First-principles data

| compound | space group | system | functional | remark | result | lab value |
|---|---|---|---|---|---|---|
| In₄Al₂P₃As₃ | P3m1 | - | DFT-r2SCAN | - | volume 25.2 Å³/atom | - |
| CdSiP₂ chalcopyrite | - | - | TASK | - | hole mass (harmonic mean over directions) 0.323 m_e | hole mass = 0.7 m_e (chalcopyrite) |
| LaMn₂Si₂N | Cmmm | uniaxial ε_[100] = +1%, ε⊥ = 0 | DFT-r2SCAN | - | density of states within about 0.4 eV of the Fermi level 0.446 states/eV per atom; largest spin moment on one atom 2.701 μB | - |
| In₂HfBr₅I | I4mm | - | rev-vdW-DF2 | - | onset of strong absorption (10 per μm) 2.791 eV; reflectance at 589 nm 21.09 %; refractive index at 589 nm 2.698; extinction coefficient at 589 nm 0.000; refractive index at 193 nm 1.476; extinction coefficient at 193 nm 1.271 | - |
| CoNiZnO₄ | Imma | P = 2.5 GPa | DFT-PBEsol | - | longest distance from Ni to its first shell of neighbours 2.013 Å; change in volume -1.158 % | - |
| CdGeIn2O5 | P3m1 | on the lattice of CdGeGa2O5 | DFT-HSE06 | - | theoretical smallest direct gap 2.241 eV | - |
| ZrTaSn₂S₈ | P2/m | (100) biaxial strain, ε = +1.2% | optB88-vdW | - | density of states within about 0.4 eV of the Fermi level 0.221 states/eV per atom | - |
| C5H10N2O7P2 | P-1 | at 2 GPa | HSE06+D3 | - | theoretical band gap 6.30 eV | - |
| Cd₄SeTeS₂ | Amm2 | (100) plane strained biaxially by +1.6%, remaining dimensions unchanged | DFT-r2SCAN | - | mean distance to the nearest neighbour 2.636 Å; shortest distance from Se to its first shell of neighbours 2.693 Å; longest distance from Se to its first shell of neighbours 2.704 Å | - |
| In₄NAs₃ | P3m1 | +1% [0001] uniaxial strain | DFT-r2SCAN | - | lattice constant a 4.116 Å; lattice constant c 13.72 Å; density 5.760 g/cm³; mean distance to the nearest neighbour 2.464 Å; shortest distance from N to its first shell of neighbours 2.170 Å; longest distance from N to its first shell of neighbours 2.430 Å | - |
| Xe | Im3̄m | - | HSE06+BSE | - | binding energy of the lowest direct exciton 1.605 eV; energy of the lowest bright exciton 5.774 eV; refractive index at 589 nm with excitons 1.595 | Xe (solid, Fm-3m): exciton binding energy = 1 eV (single crystal, n=1 Frenkel exciton), refractive index = 1.443 (at 546.1 nm, solid at the triple point) |
| Nb6MoRu | Pmmm | - | DFT-r2SCAN | - | density of states within about 0.2 eV of the Fermi level 0.647 states/eV per atom | - |
| LaAgIn₅ | P4/mmm | - | PET-MAD-S 1.6 (machine-learned potential) | - | lowest optical phonon at the zone centre (negative if imaginary) 49.61 cm⁻¹ | - |
| RhCo₆ | C2/m | - | DFT-PBEsol | - | volume 10.9 Å³/atom | - |
| IrNiFe₂Ag₃ | Cm | - | SevenNet-l3i5 (machine-learned potential) | - | formation energy 0.27 eV/atom | - |
| In₄AlAs₅ | Cm | - | PET-OMat-S (machine-learned potential) | - | lowest optical phonon at the zone centre (negative if imaginary) 49.51 cm⁻¹ | - |
| La₂CoPtC | P4/mmm | fixed La₂CoAuC cell | DFT-r2SCAN | - | elastic constant C33 278.9 GPa; elastic constant C44 13.63 GPa; largest spin moment on one atom 0.000 μB; Poisson's ratio (Hill average) 0.338; longitudinal speed of sound in a polycrystal 4.039 km/s; transverse speed of sound in a polycrystal 1.997 km/s | - |
| Ba3CaTe4 | P4/mmm | - | DFT-PBEsol | - | lowest optical phonon at the zone centre (negative if imaginary) 30.07 cm⁻¹ | - |
| InScZnO₄ | R3m | - | DFT-r2SCAN | - | formation energy -2.45 eV/atom | - |
| VSe2 | P-3m1 | spins alternating (10-11) planes | MS-PBEl | doubtful: it includes the strain energy of another functional's geometry | energy relative to the ferromagnetic start 22.71 meV per V atom | - |
| AlInS₂ | R3m | - | DFT (LDA) | - | formation energy -0.89 eV/atom | - |
| high-pressure clinoenstatite (MgSiO3) | C2/c | +5.4% shear strain between [001] and [010] | SCAN0 | - | theoretical smallest direct gap 7.938 eV | unstrained MgSiO3 (enstatite, Pbca): band gap = 8.8 eV (300 K, normal-incidence specular reflectance) |
| matlockite-type BiOBr | - | (001) biaxial strain, ε = -3% | PBEsol+D3(BJ) | - | hole mass (harmonic mean over directions) 1.162 m_e | - |
| C5H3BrN2Se2 | P1 | at 4 GPa | r²SCAN+D3(BJ)-ATM | - | volume 12.5 Å³/atom | - |